scission of chemisorbed SiH3I into adsorbed SiH2I and adsorbed H on CsCl-type RuSi(110) with Ru/Si termination was studied in rev-vdW-DF2 (remark: this method missed its lab check; a pose with a barely broken bond is lower; it probably has a faster way to split), where its activation barrier from the adsorbed reactant equals 0.30 eV.
the reaction MoCp(CO)2(NO)* → Mo(cyclo[CCHCHCHCH])(CO)2(NO)* + H* on Mo(111) was studied in optB88-vdW//rev-vdW-DF2 (remark: the same calculation in rev-vdW-DF2 missed its lab check; the barrier may be too low, as DFT didn't follow the whole path; it probably has a faster way to split), where its activation barrier from the adsorbed reactant equals 1.03 eV and its energy of the transition state relative to the gas-phase reactant equals -4.29 eV.
the elementary step Ti(C2H5)F3* → Ti(C2H4)F3* + H* on the Al-terminated (110) surface of γ-TiAl was studied in RPBE//rev-vdW-DF2 (remark: the barrier may be too low, as DFT didn't follow the whole path), where its activation barrier from the adsorbed reactant equals 0.71 eV.
Within RPBE//rev-vdW-DF2, loss of the cyclic CCHCHCHCH ligand from adsorbed Ir(cyclo-CCHCHCHCH) to the Ir(111) surface, leaving Ir* is found to have an activation barrier from the adsorbed reactant of 0.82 eV.
the reaction TaI3* → TaI2* + I* on N-terminated ε-TaN(10-11) was studied in optB88-vdW//rev-vdW-DF2 (remark: the same calculation in rev-vdW-DF2 missed its lab check), where its activation barrier from the adsorbed reactant equals 0.02 eV.
SiFI(ads) → SiI(ads) + F(ads) on Si-terminated tetragonal WSi2(112) was studied in RPBE//rev-vdW-DF2, where its activation barrier from the adsorbed reactant equals 0.76 eV.
Within optB88-vdW//rev-vdW-DF2, the reaction Mo((CH3)3CN)* → Mo(CH3C(CH2)(CH3)N)* + H* on Si-terminated tetragonal MoSi2(112) (remark: the same calculation in rev-vdW-DF2 missed its lab check; the barrier may be too low, as DFT didn't follow the whole path) is found to have an activation barrier from the adsorbed reactant of 1.11 eV.
Within RPBE//rev-vdW-DF2, Al(CH3)2(a) → Al(CH3)(a) + CH3(a), NiAl(110), Al/Ni termination is found to have an activation barrier from the adsorbed reactant of 0.56 eV.
the reaction Al(CH3)2* → Al(CH3)* + CH3* on Cu(111) was studied in RPBE//rev-vdW-DF2, where its activation barrier from the adsorbed reactant equals 0.68 eV.
Co(CH2CHCH2)(CO)(a) → Co(CO)(a) + CH2CHCH2(a), CoAl(110), Al/Co termination was studied in optB88-vdW//rev-vdW-DF2 (remark: the same calculation in rev-vdW-DF2 missed its lab check; a structure isn't fully relaxed), where its activation barrier from the adsorbed reactant equals 0.75 eV.
SiHI3* → SiHI2* + I* on C49 TiSi2(021) (Si-terminated, a < c < b setting) was studied in RPBE//rev-vdW-DF2 (remark: the saddle is mainly another motion than the bond's breaking; the reactant is unbound in this method, so this means little), where its activation barrier from the adsorbed reactant equals 0.23 eV.
Within rev-vdW-DF2, the formation of surface-bound methylcyclopentadienyl and SiI3 from adsorbed cyclo[C(CH3)(SiI3)CHCHCHCH] on the Si termination of PtSi(011) (lattice constants b < a < c) (remark: this method missed its lab check) is found to have an activation barrier from the adsorbed reactant of 1.07 eV and an energy of the transition state relative to the gas-phase reactant of -0.82 eV.
Within r2SCAN+rVV10//rev-vdW-DF2, the dissociation of adsorbed CH3CH2OH into adsorbed CH2CH2OH and H on Rh(111) (remark: the same calculation in rev-vdW-DF2 missed its lab check; the slab's lower magnetic state isn't used) is found to have an activation barrier from the adsorbed reactant of 0.59 eV and an energy of the transition state relative to the gas-phase reactant of -0.36 eV.
Within r2SCAN+rVV10//rev-vdW-DF2, H atom transfer from adsorbed SiHI3 to the Si-terminated NbSi2(10-12) surface, leaving SiI3* (remark: the same calculation in rev-vdW-DF2 missed its lab check; an adsorbate has partly split; the path may rise further; only an estimate, as no saddle converged) is found to have an activation barrier from the adsorbed reactant of 0.37 eV.
H atom transfer from adsorbed CHCHNH to the Si-terminated NiSi2(111) surface, leaving CHCHN* was studied in optB88-vdW//rev-vdW-DF2 (remark: the same calculation in rev-vdW-DF2 missed its lab check), where its activation barrier from the adsorbed reactant equals 1.23 eV.
Al(CH3CH(CH2)CH3)F2* → AlF2* + CH3CH(CH2)CH3* on the Al-terminated RuAl(100) surface was studied in r2SCAN+rVV10//rev-vdW-DF2 (remark: the same calculation in rev-vdW-DF2 missed its lab check), where its activation barrier from the adsorbed reactant equals 1.71 eV and its energy of the transition state relative to the gas-phase reactant equals -1.16 eV.
the reaction Mo((CH3)3CN)2(N(CH3)2)(NH)* → Mo((CH3)3CN)2(N(CH3)2)N* + H* on Mo/N-terminated β-Mo2N(001) was studied in rev-vdW-DF2 (remark: this method missed its lab check; the program warned about an electronic state), where its activation barrier from the adsorbed reactant equals 1.24 eV.
Within optB88-vdW//rev-vdW-DF2, breakdown of N2 already adsorbed on mixed cobalt/silicon-terminated CoSi(100) into 2 adsorbed nitrogen atoms (remark: the same calculation in rev-vdW-DF2 missed its lab check) is found to have an activation barrier from the adsorbed reactant of 2.60 eV and an energy of the transition state relative to the gas-phase reactant of 1.62 eV.
Within RPBE//rev-vdW-DF2, the dissociation of adsorbed CH3CC into adsorbed CH2CC and H on the Al/Rh-terminated RhAl(110) surface is found to have an activation barrier from the adsorbed reactant of 1.29 eV.
the dissociation of adsorbed COH into adsorbed CO and H on Ni(111) was studied in r2SCAN+rVV10//rev-vdW-DF2 (remark: the same calculation in rev-vdW-DF2 missed its lab check), where its activation barrier from the adsorbed reactant equals 1.07 eV.
Within r2SCAN+rVV10//rev-vdW-DF2, the surface reaction Ni(CO)2(a) → Ni(CO)(a) + CO(a) on NiSi(010) terminated by both Ni and Si atoms (cell with b < a < c) (remark: the same calculation in rev-vdW-DF2 missed its lab check) is found to have an activation barrier from the adsorbed reactant of 0.01 eV.
the elementary step SiHCl3* → SiHCl2* + Cl* on the Si-terminated (011) surface of MnP-type RhSi (axes b < a < c) was studied in optB88-vdW//rev-vdW-DF2 (remark: the same calculation in rev-vdW-DF2 missed its lab check; the path may rise further; only an estimate, as no saddle converged), where its activation barrier from the adsorbed reactant equals 0.19 eV and its energy of the transition state relative to the gas-phase reactant equals -0.39 eV.
Within rev-vdW-DF2, the reaction RuO* → Ru* + O* on Ru(10-15) (remark: this method missed its lab check) is found to have an activation barrier from the adsorbed reactant of 0.81 eV.
Within r2SCAN+rVV10//rev-vdW-DF2, the reaction Al(acac)I2* → Al(acac)I* + I* on Al-terminated θ-CuAl2(001) (acac: acetylacetonate) (remark: the same calculation in rev-vdW-DF2 missed its lab check; an adsorbate has partly split) is found to have an activation barrier from the adsorbed reactant of 0.03 eV.
H atom transfer from adsorbed CH2C to the Si-terminated Mo3Si(110) surface, leaving CHC* was studied in optB88-vdW//rev-vdW-DF2 (remark: the same calculation in rev-vdW-DF2 missed its lab check), where its activation barrier from the adsorbed reactant equals 1.21 eV.
CH3CH(CH2)NCHCNC(CH2)CH3* dissociation to CH3CH(CH2)NCHCNC(CH2)CH2* + H* on Ni-terminated δ-Ni2Si(100) (cell axes ordered b < a < c) was studied in r2SCAN+rVV10//rev-vdW-DF2 (remark: the same calculation in rev-vdW-DF2 missed its lab check), where its activation barrier from the adsorbed reactant equals 0.89 eV.
CH3NH_ad → CH2NH_ad + H_ad on the (010) facet of ScSi terminated by both Sc and Si (axis lengths c < a < b) was studied in r2SCAN+rVV10//rev-vdW-DF2 (remark: the same calculation in rev-vdW-DF2 missed its lab check), where its activation barrier from the adsorbed reactant equals 1.39 eV.
Within RPBE//rev-vdW-DF2, the TiSi(210) surface reaction SiCl2I2* → SiCl2I* + I* (Si-terminated slab, cell edges b < c < a) (remark: an adsorbate has partly split; the barrier may be too low, as DFT didn't follow the whole path; it probably has a faster way to split; the top lies below the separated reactants or products) is found to have an activation barrier from the adsorbed reactant of -0.02 eV.
Within optB88-vdW//rev-vdW-DF2, CH3NH(a) → CH3(a) + NH(a), Al3Sc(111), Al/Sc termination (remark: the same calculation in rev-vdW-DF2 missed its lab check) is found to have an activation barrier from the adsorbed reactant of 1.28 eV.
the reaction Ta(CO)2* → Ta(CO)* + CO* on Al-terminated Al3Ta(110) was studied in optB88-vdW//rev-vdW-DF2 (remark: the same calculation in rev-vdW-DF2 missed its lab check), where its activation barrier from the adsorbed reactant equals 1.43 eV.
the dissociation of adsorbed CH3NH into adsorbed CH3N and H on the Hf/N-terminated HfN(100) surface was studied in r2SCAN+rVV10//rev-vdW-DF2 (remark: the same calculation in rev-vdW-DF2 missed its lab check; the program warned about an electronic state), where its activation barrier from the adsorbed reactant equals 1.65 eV.
Within rev-vdW-DF2, SiH3OC(CH3)(CHC(CH3)(O))* → acac* + SiH3* on the Si-terminated IrSi(011) surface (b < a < c) (acac: acetylacetonate) (remark: this method missed its lab check; a lower, chelated state may have been missed; the path may rise further; it probably has a faster way to split; only an estimate, as no saddle converged; further bonds break past the saddle) is found to have an activation barrier from the adsorbed reactant of 1.06 eV.